Calculated properties

| Crystal | Space group | Case | Method | Remark | Result |
|---|---|---|---|---|---|
| alpha-GaN | - | H_{i} defect, defect charge -1, concentration 1e20 cm⁻³, carrier-phonon scattering not included | HSE06 (partly with r²SCAN force constants) + T-matrix and Boltzmann transport | the same calculation in r2SCAN missed its lab check on dopants that give free carriers; the defect's scattering is probably a little low | average defect scattering rate of 1 THz phonons from the force-constant difference alone 0.060 ns⁻¹; average defect scattering rate of 1.5 THz phonons from the force-constant difference alone 0.31 ns⁻¹; average defect scattering rate of 2 THz phonons from the force-constant difference alone 0.99 ns⁻¹; average defect scattering rate of 3 THz phonons from the force-constant difference alone 7.3 ns⁻¹; average defect scattering rate of 4 THz phonons from the force-constant difference alone 58 ns⁻¹; average defect scattering rate of 6 THz phonons from the force-constant difference alone 32 ns⁻¹ |
| bare α-Al2O3(0001) | - | Si atom (in C4H12NSi; bonded to 2 C and N, and to O of the surface) of reacted SiMe2(NMe2)2 (split into C4H12NSi (on Al and O) and C2H6N (on Al)), coverage 0.73 per nm² | r²SCAN on r²SCAN+rVV10 geometries | other products may be lower | Q_Bader of Si (ground state) 2.92 e; Bader charge on core-ionised Si, counting the hole's positive charge 2.29 e; Bader electrons gained by the adsorbate upon core-hole creation (overestimates the charge transfer) 0.27 |
| adlayer of dmbd on Al-terminated RuAl(100) | - | 1.61 nm² cell, dmbd: 2,3-dimethylbutadiene | RPBE//rev-vdW-DF2 | not checked against measurements; a forced packing, past saturation; lies above a mixture of thinner and denser layers in rev-vdW-DF2 | average binding energy per adsorbate at 3.1 per nm², with negative meaning bound 0.17 eV |
| α-cristobalite SiO2(101) with 4.9 single Si-OH groups per nm² | - | reaction O-AlMe(OiPr)* + H2O → O-Al(OH)(OiPr)* + CH4 (co-reactant's ligand exchange; following O-H* + AlMe2(OiPr) → O-AlMe(OiPr)* + CH4; the grafted Al is bonded to one O and one OH of the surface), 1.63 nm² surface cell | HSE06-D3(BJ)//r²SCAN+rVV10 | not checked against measurements | energy of adsorption before reaction, with negative values for bound states -0.89 eV; reaction energy from separated reactants to separated products -1.37 eV; E_rxn with the gaseous product still adsorbed, relative to the separated reactants -1.54 eV; energy required to desorb the gaseous product 0.17 eV |
| W(110) (bare) against a-Si3N4 terminated by NH2 at 4.3 per nm² and NH at 4.3 per nm² | - | initial uptake of Mo(CO)6 after the inhibitor trimethylamine (100 Pa; a full layer wherever it stays), partial pressure of the precursor: 10 Pa | transition-state theory on rev-vdW-DF2//r²SCAN+rVV10 (no better than guessing on published processes) | this method missed its lab check on sticking probabilities; first steps on ideal surfaces, not a film's selectivity; one patch of a glass that a learned potential made; the slab has a lower form; this approach missed its lab check on selectivity; uptake on W(110) is rough | log10(R_W(110)/R_Si3N4) for uptake at 150 °C 0.5; log10(R_W(110)/R_Si3N4) for uptake at 250 °C 0.0; log10(R_W(110)/R_Si3N4) for uptake at 350 °C -0.3 |
| aqueous conversion of [Ca(C6H4O2)(H2O)6] (capped trigonal prismatic, singlet, ligand bound by 1 phenolic O) to [Ca(C6H4O2)(H2O)6] (pentagonal bipyramidal, singlet, ligand bound by 1 phenolic O) | - | ligand, in any protonation state: catecholate | ωB97M-V/SMD//B3LYP-D4 with 12 explicit outer waters and a learned potential's vibrations | not checked against measurements; unsure by about 10 kJ/mol | standard Gibbs energy change at 25 °C 12.0 kJ mol⁻¹ |
| CoSi | P213 | - | GGA-PBEsol | not checked against measurements | Schottky disorder energy per formula unit, well-separated vacancies 3.27 eV; antisite defect pair formation energy in the dilute limit, without binding energy 5.36 eV; Co Frenkel pair formation energy for well-separated defects 5.88 eV; Si Frenkel pair formation energy for well-separated defects 8.91 eV |
| missing O atom near the interface of amorphous HfO2 with amorphous In3GaZn2O8 | - | 0.5 Å into the amorphous In3GaZn2O8 from interface 2, total charge 0, reaction: the O vacancy + H2 → 2 H on its cations | r²SCAN+rVV10 | one path at one site in one model; may include a change elsewhere in the stack; a lower spin state wasn't relaxed; not checked against measurements | ETS − EFS 1.06 eV |
| amorphous mixed oxide of indium, gallium and zinc in the atomic proportions 1:2:1 | - | Ga atom (with a share of the trapped electrons; neighbours O at 1.89, 1.94, 1.95 and 2.07 Å; nearest metal In at 2.75 Å; 1.75 Å from the defect) at an O vacancy (charge 0; the missing O was bonded to 1 In and 2 Ga; nearest metals In at 1.6 Å, Ga at 1.7 Å, Ga at 2.1 Å, Ga at 3.5 Å and Ga at 3.7 Å) | r²SCAN ΔSCF | not checked against measurements; a learned potential made the glass | core-electron binding energy shift ΔCEBE of Ga 2p from the Ga mean in the defect-free film -0.41 eV |
| HfO2:(Al,F) in the polar Pca2₁ phase, 12.5% cation-site Al and 6.25% anion-site F | - | at zero stress, single quasirandom Hf28Al4O60F4 supercell without domain walls, tensor axes: 1 long axis, 3 along P (P = 0 in fluorite) | r²SCAN+rVV10 | not checked against measurements; a more distorted form of the stress-free polar phase is lower | elastic stiffness constant C11 283 GPa; elastic stiffness constant C22 367 GPa; elastic stiffness constant C33 388 GPa; elastic stiffness constant C23 125 GPa; elastic stiffness constant C13 72 GPa; elastic stiffness constant C12 102 GPa |
| (0001) surface of ruthenium with every fcc hollow occupied by one hydrogen atom | - | surface Ru atom (bonded to 2 H and 9 Ru; level with the adsorbate-free surface's top heavy atom; one of 3 alike) beside reacted atomic F (turned into HF (with H from the slab, with no bond to the surface)), adsorption density 0.99 nm⁻² | PBEsol ΔSCF on r²SCAN+rVV10 geometries | its lab check passed, but had no case like this; other products may be lower | Ru 3d5/2 core-level binding energy relative to EF (calibrated against one experimental peak) 279.75 eV; ΔBE(Ru 3d5/2) vs. the substrate peak -0.24 eV |
| β-Ga2O3 | - | Pt_{Ga} defect, octahedrally coordinated Ga site, charge state +1, 1×10²⁰ defects per cm³, relaxation time approximation at 300 K, excluding scattering by free carriers | PBEsol (partly with r²SCAN force constants) + T-matrix and Boltzmann transport | the same calculation in r2SCAN missed its lab check on dopants that give free carriers; the defect's scattering is probably a little low | vibrational frequency below which modes carry 50% of the phonon heat flux 2.1 THz; mean free path below which phonons carry 50% of the heat 70 nm |
| zinc blende GaN doped with 33.3% Sc on the cation sites | - | σ = 0, single SQS configuration, Ga32Sc16N48 | HSE06 on r²SCAN+rVV10 geometries | not checked against measurements | ΔE relative to wurtzite 74.1 meV per formula unit |
| an O vacancy with added N near the interface of amorphous HfO2 on amorphous InGaZn4O7 | - | 1.0 Å into the amorphous HfO2 from interface 1 | HSE | one site in one model; this method missed its lab check | isotropic part of the 14N hyperfine tensor at the atom with the largest spin, charge state 0 22.3 MHz |
| gaseous RuCpMe(CO)⁻ | - | doublet, anion of: carbonyl(cyclopentadienyl)(methyl)ruthenium | ωB97X-D3(BJ) | - | zero-point energy 3.446 eV |
| dissociation of Al(CH3CH(CH2)CH3)(Me-amd)* into Al(Me-amd)* and CH3CH(CH2)CH3* on Al/Sc-terminated Al3Sc(111) | - | Me-amd: N,N'-dimethylacetamidinate | RPBE//rev-vdW-DF2 | this method puts whole depositions too far uphill | reaction energy relative to isolated adsorbed species, without coadsorbate interactions 0.43 eV |
| amorphous SiN:H network in which H makes up 20% of the atoms (Si44N62H26 cell) | - | one CH4 molecule, lowest-energy interstitial site of one cell, centre 3.08 Å from the nearest pristine host atom, shortest nonbonded contact H···H 2.53 Å, static configuration | r²SCAN+rVV10 | the glass is a bond-switching model | net molecular charge (Bader) -0.01 e; bond length (maximum over the molecule's bonds) 1.094 Å; largest single-atom displacement of the glass network 0.03 Å; glass deformation energy E_def 0.00 eV |
| CHCNH2* dissociation to CCNH2* + H* at the (0001) surface of cobalt | - | - | harmonic transition-state theory on optB88-vdW//rev-vdW-DF2 | the same calculation in rev-vdW-DF2 missed its lab check on barriers | 200 °C forward rate constant, log10(k/s⁻¹) 4.8; 300 °C forward rate constant, log10(k/s⁻¹) 6.3; 400 °C forward rate constant, log10(k/s⁻¹) 7.4; log10 of the reverse rate constant in s⁻¹ at 300 °C, per site at unit coverages 7.8; common logarithm of the reaction probability per molecule striking the surface from the gas at 300 °C 0.0 |
| gaseous CHCl2Br | - | name: bromodichloromethane | ωB97X-D3(BJ) | - | R_C–H 1.083 Å; distance between the central C atom and a coordinating Cl atom 1.755 Å; R_C–Br 1.923 Å; Br–C–Cl angle 111 deg; Br–C–H angle 107 deg; bond angle ∠(Cl–C–Cl) 111 deg |
| (2×1)-reconstructed Si0.5Ge0.5(100) with each dimer atom capped by a single H | - | surface Si atom (bonded to 3 Ge, and to Si of the adsorbate; 0.1 Å above the adsorbate-free surface's top heavy atom) beside the adsorbed product of the step Si-H* + SiMe3(NMe2) → Si-SiMe3* + HNMe2, adsorption density 0.82 nm⁻² | PBEsol ΔSCF on r²SCAN+rVV10 geometries | its lab check passed, but had no case like this; one random arrangement of the alloy; the product may have lower forms | EB(Si 2p3/2) (adsorbate-free surface E_vac = 0, calibrated to one experimental line) 103.96 eV; ΔBE(Si 2p3/2) vs. the substrate peak -0.12 eV |
| bare CaO(100) | - | reaction Ca* + BCl3(g) → [1 B in Ca's place, with 1 Cl adsorbed]* + CaCl2(g) at a top Ca atom (originally bonded to 5 O), 1.37 nm² cell | HSE06-D3(BJ)//r²SCAN+rVV10 | not checked against measurements | reaction energy for the conversion step -1.19 eV |
| gas-phase dissociation Hf(tBu)Cl3⁻ → HfCl3 + tBu⁻ | - | - | ωB97M-V//ωB97X-D3(BJ) | not checked against measurements | 0 K dissociation energy 3.90 eV |
| the reactant complex of the gas-phase oxidative addition RhCl3 + NH3 → RhH(NH2)Cl3 | - | singlet | ωB97X-D3(BJ) | a ground state's spin is unsure | entropy relative to the separated reactants at 298 K and 1 bar -143.5 J/(mol K) |
| an O vacancy with added H near the interface of amorphous SiO2 on amorphous InGaZnO4 | - | 0.8 Å into the amorphous InGaZnO4 from interface 1 | HSE | one site in one model; the passivant doesn't stay bonded at the defect; not checked against measurements | binding energy with respect to atomic H (positive = exothermic binding), q = +1 → +1 4.13 eV |
| reaction [Fe(NH3)2(H2O)4]²⁺ ⇌ [Fe(NH3)2(OH)(H2O)2]⁺ + H2O + H⁺ in aqueous solution | - | - | r²SCAN-D4/SMD//B3LYP-D4 with 12 explicit outer waters | the same calculation in ωB97M-V/SMD missed its lab check; the method's mean absolute error on like measurements is 2.6 log units | −log Ka at 25 °C 4.9 |
| isolated neutral Si–Lu diatomic system | - | putative electronic ground state | scalar-relativistic r²SCAN | - | HOMO energy at 2 Å -4.03 eV; HOMO energy at 2.2 Å -4.16 eV |
| Hf | P63/mmc | N_{i} defect, at 1 bar N2, assuming no compound formation | r²SCAN+rVV10 on rescaled r²SCAN geometries | the same calculation in r2SCAN missed its lab check on heats of solution; beyond the dilute limit, so only a formal value | common logarithm of the equilibrium N-to-host atom ratio in solid solution at 100 °C 55.8; common logarithm of the equilibrium N-to-host atom ratio in solid solution at 400 °C 28.9; common logarithm of the equilibrium N-to-host atom ratio in solid solution at 800 °C 16.6 |
| amorphous Si3N4 with 4.3×10¹⁴ cm⁻² NH2 and 4.3×10¹⁴ cm⁻² NH | - | reaction [C2H3O2]* + Mo(NMe2)4 → NMe2* + [C2H3O2]Mo(NMe2)3 (Mo(NMe2)4 = tetrakis(dimethylamido)molybdenum) at a full inhibitor layer of acetic acid (bound by AcOH + NH2* → C2H3O2* + NH3; 4.3 per nm²), less one molecule per cell,, 1.16 nm² supercell | HSE06-D3(BJ)//r²SCAN+rVV10 | not checked against measurements; an unconfirmed saddle; its edge-sharing tetrahedra may be unusually reactive; one patch of a glass that a learned potential made; the slab has a lower form | ΔE‡ relative to the separated reactants 1.74 eV; activation barrier from the adsorbed state 2.60 eV |
| gas-phase addition MoO2(acac)2 + SiH4 → MoH(O)(SiH3O)(acac)2 | - | acac: acetylacetonate | PW6B95-D3(BJ)//ωB97X-D3(BJ) | not checked against measurements | enthalpy of activation at 298 K (singlet pathway, from separated reactants) 115.3 kJ mol⁻¹ |
| amorphous In-Ga oxide (In:Ga = 1:2) | - | Ga atom (neighbours O at 1.85, 1.87 and 1.89 Å; nearest metal In at 2.91 Å; 1.8 Å from the defect) with the most spin in its sphere at an O vacancy (charge +1; the missing O was bonded to 1 In and 2 Ga; nearest metals Ga at 1.8 Å, Ga at 2.0 Å, In at 2.3 Å, In at 3.3 Å and Ga at 3.5 Å) | r²SCAN | a learned potential made the glass; it may ionize in a larger cell; this form is never the stable one in HSE06 | local s spin magnetization inside the PAW sphere 0.124 electrons; on-site p spin magnetisation within the PAW radius 0.095 electrons; d component of the site-projected spin magnetisation (PAW sphere) 0.000 electrons |
| Ru-for-Ni substitution in amorphous Ni55W45 | - | site average | PBEsol on r²SCAN geometries | not checked against measurements; a learned potential made the glass | formation energy of the substitutional atom, bulk Ru and Ni references 0.22 eV |
| amorphous mixed oxide of indium, gallium and zinc in the atomic proportions 3:2:1 | - | O atom (of a hydroxyl; neighbours In at 2.07 Å (which has 5 O), In at 2.14 Å (6 O); H at 0.976 Å; 0.98 Å from the defect) at interstitial H (charge +1; as a hydroxyl; nearest metals In at 2.6 Å, Ga at 2.6 Å, In at 2.8 Å, In at 3.1 Å and In at 3.1 Å) | r²SCAN | not checked against measurements; a learned potential made the glass; includes a lasting rearrangement of the glass; without the cell's charged background, about 0.2 eV higher per unit of positive charge; with the core hole its sign may differ | initial-state O 1s core-level binding energy shift relative to the O average in the defect-free film 0.37 eV; O 1s binding energy shift without final-state effects, relative to the same atom in the absence of the defect -0.30 eV |